Computed values

Compound & System & Theory & Remark & log10 of the net rate per site in s⁻¹ at 150 °C, ignoring competing reactions & log10 of the net rate per site in s⁻¹ at 250 °C, ignoring competing reactions & log10 of the net rate per site in s⁻¹ at 350 °C, ignoring competing reactions \\
\hline
methyl-terminated amorphous SiO$_2$ with residual OH (2.8 Si-CH$_3$ and 1.4 OH per nm²), a model of SiOCH & reaction O-H* + Ru(EtCp)2 → O-Ru(EtCp)* + EtCpH (Ru(EtCp)2 = bis(ethylcyclopentadienyl)ruthenium) at a full inhibitor layer of butyltrihydroxysilane (bound by Si(nBu)(OH)3 → SiC4H11O3* + H*; 2.8 per nm²), less one molecule per cell,, 1.45 nm² cell, gas at 10 Pa & transition-state theory on rev-vdW-DF2//r2SCAN+rVV10 & not checked against measurements; one patch of a glass that a learned potential made; the slab may have a lower form; with estimated vibrations & -25.4 & -20.8 & -17.6 \\